The point defect Pt(Pd) (site 1 of 2) in MgPd2Cu (I4/mmm, tetragonal) (substitution level 1/16) was studied in r2SCAN+SOC (remark: doubtful: it includes the strain energy of another functional's geometry), where its substitutional energy equals -0.2 eV.

Within GGA-PBEsol, the point defect Cl(B) in NiB (C2/c, monoclinic) (substitution level 1/16) is found to have a substitutional energy of 4.6 eV.

Within GGA-PBEsol, the point defect Zr(Nb) (site 1 of 2) in CoNb3S6 (P6322, hexagonal) (substitution level 1/12) is found to have a substitutional energy of -0.7 eV.

Within r2SCAN+rVV10, the point defect Pb(In) (site 1 of 2) in Y3Sc3In2N8 (Pm, monoclinic) (substitution level 1/4) is found to have a substitutional energy of 2.4 eV.

Within r²SCAN, the point defect Bi(Ge) in SrSnGeO5 (C2/c, monoclinic) (substitution level 1/4) is found to have a substitutional energy of 4.2 eV.

Within GGA-PBEsol, Zr substituting for Bi in Bi6TeO12 (R-3) (1 in 12) is found to have a substitutional energy of -5.3 eV.

The point defect Ru(Rh) in CrIr2Rh (Ama2, orthorhombic) (substitution level 1/8) was studied in r²SCAN (remark: doubtful), where its substitutional energy equals 0.0 eV.

Y substituting for La in Ba2LaRuO6 (R-3) (1 in 4) was studied in PET-OMat-S (machine-learned potential) (remark: not the ground state), where its substitutional energy equals -0.5 eV.